Calculated properties

Compound, Symmetry, Functional, Modulus of elasticity in shear [GPa], Young's modulus [GPa]
SrPd2Cd2, I4/mmm, r²SCAN+rVV10, 19, 52